AlEt3 adsorbed on bare TiN(100) (adsorbed as the whole molecule, 0.86 per square nanometre) was studied in rev-vdW-DF2, where its shortest Al_ads–N_surf bond distance equals 1.96 angstrom.